DFT results

low cordierite Mg2Al4Si5O18, Mg_Al, 8k position, fractional coordinates 0.25, 0.25, 0.25 | DFT-HSE06 (remark: further charges may be stable) | charge-state transition level (0/1−) referenced to the VBM: 0.93 eV | charge-state transition level (0/1−) under the CBM: 5.79 eV
hexagonal Mg2Ti3O8 (space group P6_3mc), Al_Ti | r²SCAN with HSE06 band edges (remark: further charges may be stable) | unpaired-electron count n_unp at a net charge of 0: 1 | unpaired-electron count n_unp at a net charge of -1: 0.00
AlSb0.364As0.636 (space group F-43m), random alloy | r²SCAN+rVV10 | heat of mixing: 27.0 meV per atom | regular-solution interaction parameter: 0.233 eV per shared site | crystal density: 3.96 g cm⁻³ | volume in excess of the Vegard's law prediction: -0.1 %
orthorhombic BaAg2SnSe4 (space group I222), Ag_Ba | DD-RSH-CAM | charge-state transition level (0/1−) referenced to the VBM: 0.03 eV | charge-state transition level (0/1−) under the CBM: 1.26 eV
wurtzite ZnO (space group P63mc), Na on Zn's site next to a vacancy of O | PBE0 | charge-state transition level (1+/1−) referenced to the VBM: 2.54 eV
orthorhombic LaCuHf2N4 (space group Cmcm), V_Cu, in equilibrium with the competing phases the host would decompose into | r²SCAN with HSE06 band edges | formation energy in the 0 charge state with the Fermi level at the valence band maximum: 0.74 eV | formation energy in the -1 charge state with the Fermi level at the valence band maximum: 0.74 eV
Ga0.75Mn0.25Pd2 (space group Pnma), random-alloy phase | DFT-r2SCAN | mean magnitude of ms(Mn) inside atomic spheres: 4.14 Bohr magnetons
cubic C (space group Fd-3m), N_C–Mg_C complex | DFT-r2SCAN | charge-state transition level (1+/0) referenced to the VBM: 0.90 eV | charge-state transition level (0/1−) referenced to the VBM: 1.73 eV
cubic Hf3N4 (space group I-43d) | DFT-r2SCAN | shortest Hf–N distance: 2.19 Å
orthorhombic BaAl4S7(100) surface (space group Pmn2_1), terminated by AlS2 over Al2S2, from the bulk band edges | DFT-HSE06 | valence band maximum below the vacuum level: 6.95 eV
rock-salt RbI, I vacancy diffusion, singly positive | RPA+ on HSE06's orbitals | activation energy for one nearest-neighbor hop (5.23 Å): 0.66 eV
delafossite CuInO2, substitutional vanadium on the Cu site | DFT-HSE06 (remark: further charges may be stable) | charge-state transition level (2+/1+) referenced to the VBM: 0.16 eV | charge-state transition level (2+/1+) under the CBM: 1.53 eV